First-principles data

bromine-passivated Si(100)-2×1 surface with one bromine atom on each dimer atom, etch step (*Si)2(*SiBr)SiBr + H2O(g) → (*Si)2(*SiBr)Si(OH) + HBr(g) (H2O replacing Br), 1.18 nm² cell by r2SCAN+rVV10 -> change in the cell's outward dipole (after the step, with any gaseous product gone, from the surface before the step) 0.04 e Å